Compound; Space group; System; measured; Method; Remark; Result
tin substituting for zinc near the interface of amorphous Al2O3 on amorphous InGaZn4O7; -; depth in a-InGaZn4O7 = 0.3 Å, relative to interface 1; -; TASK; "one site in one model; shallow levels aren't counted"; "equilibrium charge state for E_F = E_VBM of a-InGaZn4O7 2 e; stable charge state at the CBM of amorphous InGaZn4O7 0.00 e"
aqueous reaction of water with the SiO2 model cluster SiF3-OSi(OH)3 that breaks the Si–O bond; -; associative mechanism, in pure water, 3 extra water molecules treated explicitly; -; ωB97M-V/C-PCM//B3LYP-D4; this method missed its lab check; "ΔG(TS4) vs. separated reactants (Si–O cleavage, 25 °C) 27.8 kJ/mol; Gibbs energy ΔG of the post-reactive complex relative to the reactants at infinite separation (25 °C) 23.5 kJ/mol"
gas-phase reaction e + AsH2(SiH3) → AsH(SiH3) + H⁺ + 2e; -; -; -; B2GP-PLYP-D3(BJ)//ωB97X-D3(BJ); not checked against measurements; E_th (thermochemical, 0 K) 16.59 eV
interstitial molecular O2 in amorphous In-Ga-Zn-O with In:Ga:Zn of 2:1:3; -; at a site beside a void where it rests at charge 0 as a triplet O2 molecule, with O bonded to Zn at 2.39 Å, and O bonded to Zn at 2.20 Å, Zn at 2.35 Å; -; HSE06 hybrid DFT; "a learned potential made the glass; not checked against measurements, and a related check on crystals missed; one site in one model"; effective correlation energy U -0.06 eV
AlMe2Cl adsorbed on GaN(0001), with NH2 on three in four of the top Ga atoms and NH3 on the rest; -; intact molecule, surface coverage 0.95 nm^-2; -; r²SCAN+rVV10; the slab has an unscreened polarization field; "surface distortion energy 0.54 eV; adsorbate distortion energy 0.68 eV; interaction energy (E_int) of the distorted fragments, adsorbate and surface -2.62 eV; nonlocal correlation contribution to the adsorption energy (dispersion) -0.36 eV"
bare Cu(100); -; "reaction HfCl4 → HfCl3* + Cl* at a full inhibitor layer of (dimethylamino)trimethylsilane (bound by SiMe3(NMe2) → SiC5H14N* + ½ H2; 2.0 per nm²), less one molecule per cell,, 1.01 nm² cell"; -; r²SCAN+rVV10; -; "Hf–Cl distance of the forming or breaking bond in the activated complex 3.30 Å; Hf–Cu distance of the forming or breaking bond in the activated complex 3.03 Å; Cl–Cu distance of the forming or breaking bond in the activated complex 2.30 Å"
tetragonal (P42/nmc) ZrO2 with Si on 9.38% of the cation sites; -; stress-free, one quasi-random Zr29Si3O64 cell; -; r²SCAN+rVV10; "not checked against measurements; the tetragonal cell is distorted, and is tetragonal only on average; the cell is held, and may deform if free"; ε_∞ (mean) 4.90
second intermediate in the aqueous cleavage of the Ge-O bond of GeCl3-OGeH3 (a cluster model of GeO2) by acid hydrolysis with H3O⁺; -; "3 further explicit waters, etchant at 1 mol/L, associative path; at this point: adduct"; -; B3LYP-D4/C-PCM; -; Ge–O_LG distance (LG: leaving group) 1.851 Å
sinoite (Si2N2O); -; complex formed by hydrogen in an interstitial position and a nitrogen-on-oxygen antisite defect (H_i–N_O), charge -1, spin 1/2, about Cs symmetry, nucleus: O with 2 Si at 1.62 to 1.63 Å, 3.81 Å from the atom with the most spin, mean of 2 alike; -; r²SCAN on HSE06 geometries; "this charge is never the stable one; in a test radical the isotropic part was over 25% off the all-electron value"; "¹⁷O hyperfine coupling (A_xx + A_yy + A_zz)/3 -12.5 MHz; ¹⁷O axial hyperfine parameter b with A∥ = a + 2b -0.30 MHz"
low-density a-InGaZnO4 model with ρ = 4.75 g·cm⁻³; -; "O atom (neighbours Ga at 1.86 Å (which has 4 O), In at 2.10 Å (3 O), In at 2.19 Å (6 O); 2.96 Å from the defect) at an O vacancy holding one H (charge 0; as H on metal; the missing O was bonded to 2 In and 1 Zn; nearest metals Zn at 1.7 Å, In at 2.3 Å, In at 2.4 Å, Ga at 3.2 Å and Ga at 3.7 Å)"; -; r2SCAN meta-GGA; "not checked against measurements; a learned potential made the glass; this form is never the stable one in HSE06"; "A_iso(¹⁷O) -79.0 MHz; ¹⁷O hyperfine coupling A_xx (smallest-magnitude principal value) -69.5 MHz; ¹⁷O hyperfine tensor eigenvalue of second-largest magnitude -69.8 MHz; principal value of A(¹⁷O) with the largest magnitude -97.8 MHz"
Mo5Si3(1 1 0); I4/mcm, tetragonal; outer planes as cut: Si2/Mo2/Si/Mo2 at depths of 0.0/1.0/1.1/2.1 Å, axes: 9.7 × 9.7 × 4.9 Å; -; r²SCAN+rVV10//rev-vdW-DF2; not checked against measurements; surface energy per unit area (at mid-range chemical potentials) 2.44 J/m2
van der Waals stack of 3 WS2 monolayers arranged as AbA CaC AcA; -; site letters run upward through the stack, cations lowercase and anions uppercase; -; optB86b-vdW; not checked against measurements; "valence band edge E_v relative to the vacuum above the top surface -5.394 eV; conduction-band minimum (CBM) measured from the upper-surface vacuum level -4.162 eV"
wurtzite AlN with Si on 12.5% of the cation sites and compensating vacancies on 4.17% of the cation sites; -; stress-free, one quasi-random Al40Si6N48 cell; -; HSE06 hybrid DFT; -; piezoelectrically stiffened longitudinal sound velocity along the c axis 10.90 km s⁻¹
heavily doped Si (Fd-3m) with As substituting for 1.85% of the host atoms (9.2×10²⁰ cm⁻³); -; regularly spaced neutral dopants, constrained to the pristine r2SCAN cell; -; r2SCAN meta-GGA; not checked against measurements; change in Fermi level penetration into the conduction band caused by the spin–orbit interaction (undoped host, rigid-band model, matched electron concentration) 0.000 eV
H_i near the a-Hf0.5Zr0.5O2/a-SiO2 interface; -; distance to interface 1 = 4.5 Å, in a-Hf0.5Zr0.5O2, CN(O) = 1 at q = +2, CN(Hf) = 1 and CN(Zr) = 1 at q = -2; -; r2SCAN meta-GGA; "one site in one model; one charge is only metastable; the glass itself may hold the carrier; the same calculation in HSE06 missed its lab check"; trap energy E_T − E_V for the +2/+1 transition, with respect to the a-Hf0.5Zr0.5O2 valence band -0.32 eV
gas-phase reaction Sc(MeCp)3 → Sc(cyclo[C(CH2)CHCHCHCH])(MeCp) + cyclo[C(CH3)CHCH2CHCH]; -; -; -; r²SCAN-D4//PBE0-D3(BJ); "the same calculation in ωB97M-V missed its lab check on main-group barriers; the saddle lies below the separated products; a bond opens before this saddle, over an unknown barrier"; transition-state enthalpy relative to reactants at 298 K, one step 150.0 kJ/mol
dissociative electron ionisation of an isolated As2H4 molecule into AsH2AsH⁺, atomic hydrogen and 2 outgoing electrons; -; parent molecule: diarsane; -; CCSD(T)//ωB97X-D3(BJ); -; E_th (thermochemical, 0 K) 11.07 eV
pristine p(2×2)-reconstructed Si(100) with buckled dimers; -; "Ta atom (in C8H24N4Ta; bonded to 4 N, and to Si of the surface) of reacted Ta(NMe2)5 (split into C6H18N3Ta (on Si) and 2 × C2H6N (on Si)), 0.85 nm⁻² coverage"; -; r²SCAN ΔSCF on r²SCAN+rVV10 geometries; "its lab check passed, but had no case like this; its calibration, in a metal, may not carry over; other products may be lower; less sure, as electrons probably drifted into a level that the hole pulls down; less sure for a transition metal in a compound"; Ta 4f7/2 binding energy (referenced to the vacuum level of the adsorbate-free surface, calibrated to one measured line) 30.18 eV
zinc-blende Ge0.5Si0.5; -; nickel atom occupying a silicon lattice site (Ni_Si); -; r²SCAN with HSE06 band edges; "a further charge may be stable; a charge may not be stable; this method missed its lab check"; lowest thermodynamically stable charge state -2 e
a single Mo adatom on two layers of pseudomorphic Cu on Ru(0001); -; -; -; RPBE; "the same calculation in r2SCAN+rVV10 missed its lab check on metal adatoms; the adatom is metastable, as it's lower once it enters or rearranges the surface; functionals disagree on its spin; the added element's arrangement is assumed"; adsorption energy relative to the free atom (negative = bound) -1.937 eV
gaseous Be(OH)⁺; -; singlet, cation of: hydroxoberyllium; -; ωB97X-D3(BJ); -; R_Be–O 1.328 Å
oxygen adatom layer on (010)-oriented ScSi with Sc/Si surface termination (axes chosen so that c < a < b); -; surface cell area 1.16 nm²; -; RPBE//rev-vdW-DF2; "not checked against measurements; the surface itself rearranges; the program warned about an electronic state; may be far too high, as forms that rebuild the surface were set aside"; mean reaction energy per adsorbate for forming the adlayer from O2(g), at 15.5 nm⁻² -3.67 eV
gas-phase proton-transfer reaction GeH4 + HCl → GeH3Cl + H2; -; -; -; r²SCAN-D4//ωB97X-D3(BJ); the same calculation in ωB97M-V missed its lab check on activation energies; activation enthalpy ΔH‡ at 298 K for the singlet pathway from isolated reactants 151.1 kJ/mol
a-In–Ga–Zn–O with cation ratio In:Ga:Zn = 4:2:3; -; O atom (bonded to 1 In and 2 Ga at 1.84 to 2.31 Å), defect-free quenched configuration #2; -; HSE06 on r²SCAN geometries; "such values missed their lab check; a learned potential made the glass"; ¹⁷O NMR quadrupolar coupling parameter C_Q 5.97 MHz
gas-phase dissociative ionization e⁻ + SiMe3(NCO) → SiMe2(NCO) + CH3⁺ + 2 e⁻; -; -; -; CCSD(T)//ωB97X-D3(BJ); not checked against measurements; E_th (thermochemical, 0 K) 13.79 eV
one K atom on a free-standing graphene membrane with an O-substituted one-ring nanopore (6 C atoms missing, 6 rim atoms replaced by O); -; as adsorbed, periodic sheet model with 66 atoms; -; r²SCAN+rVV10; -; work function Φ from the vacuum level on the atom's side 3.05 eV
the gas-phase dissociative electron attachment e⁻ + ZnEt(OiPr) → ZnEt⁻ + OiPr; -; -; -; r²SCAN-D4//ωB97X-D3(BJ); not checked against measurements; E_th (thermochemical, 0 K) 2.91 eV
tetragonal HfO2 (P42/nmc) with cation sites 6.25% occupied by Sc and O sites 1.56% vacant for compensation and 3.12% vacant uncompensated; -; fully relaxed, single Hf30Sc2O61 SQS; -; DFT (PBEsol); "the same calculation in r2SCAN+rVV10 missed its lab check; the tetragonal cell is distorted, and is tetragonal only on average"; "mean static dielectric constant at fixed strain 27.8; lowest principal low-frequency permittivity at constant strain, electronic plus ionic 21.7; intermediate principal low-frequency dielectric constant at constant strain, ionic plus electronic 27.9; largest eigenvalue of the static dielectric tensor at fixed strain 33.9"
CH2CCHCCH adsorbed on Al-terminated RuAl(100); -; -; -; rev-vdW-DF2; this method missed its lab check on binding energies; "harmonic Gibbs free energy of adsorption at 10 Pa and 200 °C -1.53 eV; harmonic Gibbs free energy of adsorption at 10 Pa and 300 °C -1.20 eV; harmonic Gibbs free energy of adsorption at 10 Pa and 400 °C -0.88 eV"
PtSi(0 0 1); Pnma, orthorhombic; outer planes as cut: Si/Si/Pt/Pt at depths of 0.0/1.0/1.7/2.3 Å, axes: 5.7 × 3.6 × 6.0 Å; PtSi (Pnma): work function 5.4 eV (300 K); optB88-vdW//rev-vdW-DF2; not checked against measurements; work function φ 5.03 eV
Hf in place of one Pt atom 2.3 Å below the Pt(111) surface; -; -; -; BEEF-vdW on rescaled rev-vdW-DF2 geometries; the same calculation in rev-vdW-DF2 missed its lab check on pure metals; "E_sub (Hf replacing Pt, solid Hf and Pt as references) -4.92 eV; segregation energy relative to the equivalent site 4.6 Å below the surface (negative if this site is favored) -0.39 eV"
a-InGaZnO (In:Ga:Zn = 3:2:1) with one O atom replaced by F; -; on a threefold-coordinated O site with Ga (1.86, 1.95 Å) and In (2.15 Å) neighbors in the pristine host; -; DD-PBE0; "a learned potential made the glass; not checked against measurements; one site in one model; includes a lasting rearrangement of the glass"; "reaction energy for filling the oxygen vacancy with ½F2 (charge state 0 → +1, Fermi level at the CBM, negative if favorable) -4.82 eV; reaction energy for filling the oxygen vacancy with ½F2 (charge state +2 → +1, Fermi level at the CBM, negative if favorable) -4.87 eV"